[HSE06 hybrid DFT] low quartz (silicon(IV) oxide), Sn-H pair (Sn_Si–H_i), lowest-energy structure taken separately for each charge (remark: the supercell may bias an open shell's anisotropy; not checked against measurements): (+1/0) charge transition level above the VBM at -1.5% hydrostatic volume change = 4.205 eV, (+1/0) charge transition level above the VBM at +1.5% hydrostatic volume change = 4.061 eV, (+1/0) charge transition level above the VBM at -2% biaxial strain in the (001) plane = 4.318 eV, (+1/0) charge transition level above the VBM at +2% biaxial strain in the (001) plane = 3.919 eV, (+1/0) charge transition level above the VBM at -1% strain under uniaxial stress along [100], most favorable defect orientation = 4.185 eV, (+1/0) charge transition level above the VBM at +1% strain under uniaxial stress along [100], most favorable defect orientation = 4.089 eV
[r2SCAN meta-GGA] added oxygen atom in amorphous Ni55W45, in one cell, at the highest saddle of the easiest endless path, with nearby atoms Ni 1.85, W 2.04, W 2.05, W 2.07, Ni 2.14, W 2.49 Å away (remark: a learned potential made the glass): lowest (imaginary) vibrational frequency of O in the frozen host, of three modes = 270 cm^-1, ν_2 of O (fixed host, ν_1 ≤ ν_2 ≤ ν_3) = 517 cm^-1, vibrational frequency ν_max of O (highest of 3 modes, fixed host) = 582 cm^-1
[r²SCAN+rVV10//rev-vdW-DF2] Ir(hfac)(CO)2* → Ir(CF3C(O)CC(CF3)O)(CO)2* + H* on Ir(211) + 7.7 NH/nm², 1.82 nm² cell, hfac: hexafluoroacetylacetonate (remark: the same calculation in rev-vdW-DF2 missed its lab check on clean surfaces' barriers; an adsorbed state may be short-lived; it may split as it lands; the barrier may be far too high, as the path may not begin at the reactant's lowest pose): E_TS − E_IS, with the adsorbed reactant as initial state = 1.33 eV
[PBE0-D3(BJ)/SMD//B3LYP-D4] aqueous reaction H2O2 + [Si(OH)3(OB(OH)3)]⁻ → Si(OH)3(OOH) + [B(OH)4]⁻, 1 mol dm⁻³ in pure water, undissociated forms, no explicit solvent (remark: checked against only a few measurements; continuum solvation is poor at so high a charge): Gibbs free energy change for the reaction at 25 °C = 35.8 kJ/mol
[RPBE] boron monoarsenide (BAs) (F-43m, no. 216), under (001)[100] shear, all other stress components relaxed (remark: the same calculation in r2SCAN missed its lab check): theoretical strength in shear τ_th (first local maximum of the Cauchy stress) = 33.3 GPa
[RPBE//r²SCAN+rVV10] SnF4(001), ligand transfer F* + Ga(CH3)3 → CH3* + GaF(CH3)2, which hands CH3 to a top Sn atom (originally bonded to 6 F), 1.65 nm² cell (remark: r2SCAN+rVV10 missed its lab check on barriers): TS energy relative to separated reactants = 1.15 eV, energy barrier of the back reaction from the adsorbed products = 2.49 eV
[HSE06 on r²SCAN geometries] In-Ga-Zn oxide (amorphous, 2:1:2 metal atomic ratio), O atom (bonded to 1 In, 1 Ga and 1 Zn; 2.50 Å from the defect) at an O vacancy with one H 3.5 Å away (charge -1; as H on metal; the missing O was bonded to 1 In, 1 Ga and 1 Zn; the metals nearest to the vacant site are Zn at 1.7 Å, In at 1.9 Å, In at 2.4 Å, Zn at 3.3 Å and In at 3.4 Å) (remark: such values missed their lab check; a learned potential made the glass; it may ionize in a larger cell; metals trap two of the electrons, and in HSE06 such forms are almost never as stable as charge +1): ¹⁷O quadrupole coupling constant (C_Q) = 4.65 MHz
[PBEsol on r²SCAN geometries] gold dialuminide (AuAl2) (Fm-3m, no. 225), substitutional Cu on the Au site (remark: not checked against measurements): Cu impurity formation energy, referenced to bulk Cu and bulk Au = 0.90 eV
[rev-vdW-DF2] HCOO coadsorbed with EtCp on Rh(111) (EtCp preadsorbed at 1.9 nm⁻²), supercell area of 1.57 nm² (remark: this method missed its lab check on clean surfaces; the clean surface's cell may differ in width): change in adsorption energy relative to the clean surface (positive = weaker binding) = -0.06 eV
[r2SCAN meta-GGA] amorphous InGaZnO4 (cooled at 3 K/ps), Zn atom (bonded to 4 O; to 5 O without the defect; 3.70 Å from the defect) at an O vacancy holding two H (charge 0; as two H on metals; the missing O was bonded to 2 In and 2 Zn; nearest metals In at 2.0 Å, Zn at 2.0 Å, Zn at 2.2 Å, In at 2.7 Å and Ga at 3.3 Å) (remark: such values missed their lab check; a learned potential made the glass): ⁶⁷Zn quadrupole coupling C_Q (eQV_zz/h) = 29.7 MHz, η_Q = 0.54
[r²SCAN+rVV10//rev-vdW-DF2] CCHCHCCHC* dissociation into CCHCHC* and CHC* on the Al/Ru-terminated RuAl(110) surface (remark: the same calculation in rev-vdW-DF2 missed its lab check; the slab's lower magnetic state isn't used): E_TS − E_IS, with the adsorbed reactant as initial state = 1.24 eV
[HISS] an O vacancy with added N near the interface of amorphous HfO2 on amorphous InGa3Zn2O8, 1.0 Å into the amorphous HfO2 from interface 1 (remark: one site in one model; shallow levels aren't counted; the defect moves or rebonds away from this site; includes a wider rearrangement of the stack; a more oxidized form may be more stable): stable charge state at the a-InGa3Zn2O8 VBM = 5 e
[rev-vdW-DF2] H-passivated Si(100)-2×1 surface made up of H–Si–Si–H dimers, band of the antisymmetric C-H stretch of CH3 bonded to O (4 modes per cell) at the reacting site after the step Si-H* + SiPh(OMe)3 → Si-SiPh(OMe)2* + MeOH, 1.2 nm² surface cell (remark: not checked against measurements; the product may have lower forms): surface-normal component of the infrared intensity per cell = 8.0 km/mol
[r2SCAN meta-GGA] titanium carbosilicide (Ti3SiC2) (P63/mmc, no. 194), interstitial Pt (Pt_i) diffusion: net atomic charge of Pt from Bader analysis, lowest-energy state = -2.01 e, local magnetic moment on Pt in the most stable configuration = 0 μ_B, ground-state relaxation volume = 14.3 Å³, d_min(Pt-Si) in the lowest-energy configuration = 2.31 Å, d_min(Pt-Ti) in the lowest-energy configuration = 2.52 Å
[HSE06 ΔSCF on r²SCAN+rVV10 geometries] hydroxylated m-HfO2(-111) surface with terminal OH, bridging OH and H2O coverages of 2.3, 2.3 and 2.3 nm⁻², surface O atom (bonded to 2 H and Hf; donating an H bond to O; 0.2 Å below the adsorbate-free surface's top heavy atom) beside intact adsorbed HfCl4, adsorbed at a surface density of 0.76 × 10¹⁴ per cm² (remark: its lab check passed, but had no case like this; a bond of the surface opens): E_B(O 1s) (adsorbate-free surface E_vac = 0, calibrated to one experimental line) = 538.78 eV, binding energy offset of the oxygen 1s photoemission peak from the substrate's own peak = 4.06 eV
[CCSD(T)//ωB97X-D3(BJ)] gaseous Mo(CO)3, name: tricarbonylmolybdenum: EA_ad = 1.36 eV
[a mean-field microkinetic model on rev-vdW-DF2 (worse than guessing on published processes)] Ru growth on Ru(0001) by thermal ALD with Ru(hfac)2(CO)2 and (CH3)2NNH2 pulses, in that order, doses: 10 Pa for 2 s then 100 Pa for 10 s, with 5 s purges, hfac: hexafluoroacetylacetonate (remark: this model missed its lab check; the model has no sink for the precursor's carbon, so any that stays limits growth; no growth of Ru, with solid C favoured; that may be false, as this functional puts deposition too far uphill): net Ru loading per cycle at T = 100 °C = 0.00 atoms/nm², net Ru loading per cycle at T = 200 °C = 0.00 atoms/nm², net Ru loading per cycle at T = 300 °C = 0.022 atoms/nm²
[PBEsol on HSE06 geometries] wurtzite AlN (P63mc), Ti on Al's site next to Y on Al's site, charge 0, spin 1/2, about Cs symmetry: total spin population on the Al atoms = 0.09 electrons, total spin population on the N atoms = 0.15 electrons, total spin population on the Ti atoms = 0.71 electrons, total spin population on the Y atoms = 0.05 electrons
[optB88-vdW on rev-vdW-DF2 geometries] bare CoSi2(111), ending in a Si-Co-Si trilayer, ordered monolayer of the thiol C12H26S (R-SH → RS* + ½ H2, R = dodecyl), 5.47 × 10¹⁴ molecules/cm², 2 per cell (remark: not checked against measurements; noisy by about 0.05 eV): work function Φ of the uncoated substrate = 5.31 eV
[r²SCAN+rVV10] amorphous Si2N2O functionalized with 1.7 NH2, 3.4 OH and 3.4 NH nm⁻², plus 5.1 adsorbed HF nm⁻², 1.18 nm² supercell (remark: a rebuilt layer, which a real surface needn't reach; from a provisional projection; one patch of a glass that a learned potential made; the starting surface has a lower form): bond-averaged H-N ICOHP for added H atoms with N coordination number 1 = -8.90 eV, ICOBI_avg (H–N) for added H with 1 H–N bonds = 0.85
[DD-r²SCAN] alpha-quartz germanium(IV) oxide, substitutional Y on the Ge site, total spin moment of 1 μB in the 0 charge state and 0 μB in the -1 charge state (remark: the same atoms are lower as another defect): trap level E_t − E_v (0/-1) = 3.15 eV, trap depth E_c − E_t (0/-1) = 4.68 eV
[r2SCAN meta-GGA] Ga-Zn-O in the amorphous phase (Ga:Zn at. ratio 1:1), O atom (bonded to 2 Ga and 1 Zn at 1.81 to 2.03 Å), melt-quench model no. 5, without defects (remark: such values missed their lab check; a learned potential made the glass): ¹⁷O quadrupole coupling constant (C_Q) = 5.23 MHz, η_Q = 0.71
[HSE06 ΔSCF on r²SCAN+rVV10 geometries] clean (111) surface of Cu2O, surface Cu atom (bonded to O, and to Cl of the adsorbate; 0.6 Å below the adsorbate-free surface's top heavy atom) beside intact adsorbed SiMe3Cl, adsorbed at a surface density of 0.81 × 10¹⁴ per cm² (remark: its lab check passed, but had no case like this; another termination may be more stable; the surface is metastable, as it has a lower form; includes a rearrangement of the slab; at best metastable, as a reacted form is lower; less sure for a transition metal in a compound): binding energy offset of the copper 2p3/2 photoemission peak from the substrate's own peak = 0.40 eV
[r²SCAN ΔSCF on HSE06 geometries] Si3N4/GaN structure with polar interfaces, N atom (bonded to 3 Si at 1.72 to 1.73 Å; 2.8 Å from the defect's centre; 3.5 Å into the amorphous Si3N4 from the interface at the Ga face (0001) of GaN) at an N vacancy (charge +3; 5.1 Å into the amorphous Si3N4 from the interface at the Ga face (0001) of GaN) in a stack (remark: atoms' shifts narrowly missed their lab check; one small model of the interface; includes a wider rearrangement of the stack; a lower structure may be missing): ΔBE (N 1s, same atom, with defect minus without) = 1.11 eV
[r²SCAN+rVV10] a shorted capacitor of tetragonal (P4mm) KNbO3 (001) between Fe(001) electrodes, 17 cation planes thick, ending in KO, bcc Fe strained to fit the film, abrupt single-domain model (remark: not checked against measurements; sensitive to the k-mesh; carriers spilled into the film in r2SCAN+rVV10, so barriers and fields reflect a pinned band edge, not the interface): dielectric displacement at the film centre = 22.4 μC cm⁻²
[r2SCAN meta-GGA] hafnium zirconate (HfZrO4) (Pc, no. 7), F-Ti pair (F_O–Ti_Hf), polar orthorhombic polymorph, (001) planes occupied alternately by hafnium and zirconium, defect of net charge +1 at the oxygen position 2.04 to 2.13 Å from 2 Hf and 2.17 Å from 1 Zr: Bader charge of one O atom 3.0 Å from the defect center = -1.31 e, average partial charge from Bader analysis of 2 oxygen atoms 3.1 Å away from the defect center = -1.29 e, average partial charge from Bader analysis of 3 oxygen atoms 3.3 Å away from the defect center = -1.33 e, Bader charge of one O atom 3.7 Å from the defect center = -1.32 e, Bader charge of one O atom 3.9 Å from the defect center = -1.31 e, Bader charge of one O atom 4.3 Å from the defect center = -1.35 e
[HSE06 hybrid DFT] zinc-blende GaAs (F-43m), Bi on Ga's site, net spin 0 μB at charge +2 and 1 μB at charge +1 (remark: such values missed their lab check): reorganisation energy λ for q = +2, starting at the q = +1 equilibrium geometry = 0.13 eV, Huang–Rhys factor for lattice relaxation after the charge-state change +1 → +2, evaluated in charge state +2 = 5.9, effective mode energy in charge state +2, one-dimensional +2/+1 configuration coordinate = 20 meV, reorganisation energy λ for q = +1, starting at the q = +2 equilibrium geometry = 0.13 eV, Huang–Rhys factor for lattice relaxation after the charge-state change +2 → +1, evaluated in charge state +1 = 6.1, effective mode energy in charge state +1, one-dimensional +2/+1 configuration coordinate = 21 meV
[r2SCAN meta-GGA] In-Zn-O in the amorphous phase (In:Zn at. ratio 5:1), O atom (of a hydroxyl; neighbours In at 2.23 Å (which has 5 O), In at 2.23 Å (5 O), In at 2.27 Å (6 O); H at 0.988 Å; 0.99 Å from the defect) at interstitial H (charge +1; as a hydroxyl; nearest metals In at 2.6 Å, In at 2.8 Å, In at 2.9 Å, In at 2.9 Å and In at 3.1 Å) (remark: such values missed their lab check; a learned potential made the glass): ¹⁷O quadrupole coupling constant (C_Q) = -5.35 MHz, η_Q = 0.17
[detailed balance with unit sticking on rev-vdW-DF2] Al(dmap)Cl2 adsorbed on Al-terminated Ni2Al3(10-11), dmap: 1-dimethylamino-2-propoxide (remark: this method missed its lab check on binding energies): desorption rate constant at 200 °C, log10(k/s⁻¹) = -3.5, desorption rate constant at 300 °C, log10(k/s⁻¹) = 0.2, desorption rate constant at 400 °C, log10(k/s⁻¹) = 2.8
[r²SCAN+rVV10] initially clean Nb(110) after adsorption of 9.8 H atoms per nm², reaction 1/2 H2(g) → H(surface), 0.92 nm² supercell (remark: this method missed its lab check): average reaction energy from zero to this coverage = -1.07 eV, mean differential reaction energy over the coverage step from 6.5 per nm² to this coverage = -1.02 eV
[PBEsol on HSE06 geometries] monoclinic zirconium(IV) oxide, Ca-Cl pair (Ca_Zr–Cl_O), charge -2, spin 1/2, on the O site with 3 Zr at a mean 2.09 Å, about C1 symmetry, nucleus: Zr with 6 O at 2.05 to 2.29 Å and 1 Cl at 2.47 Å, with the most spin (remark: hardly checked against measurements for such a metal; the orbital term is left out, and may be large; the isotropic part lacks core polarization): Zr-91 spin-dipolar hyperfine constant A_dip (A∥ = A_iso + 2A_dip) = -8.77 MHz
[HSE06-D3(BJ)//r²SCAN+rVV10] CdF2 in its bulk form (Fm-3m), etch reaction CdF2(s) + 2 pyridine(g) → CdF2(py)2(g) (py = pyridine) (remark: only r2SCAN+rVV10 has a lab check's verdict): energy change of the overall reaction per etched atom = 1.16 eV